Simulation summary

With r2SCAN, we obtain for orthorhombic EuNiN [Pnma, No. 62] a net magnetization of 2.0 μB per atom.
Calculations on a (10-10) slab of trigonal Ti8In4CN3 [P-3m1, No. 164] with r2SCAN yield a workfunction of 3.9 eV.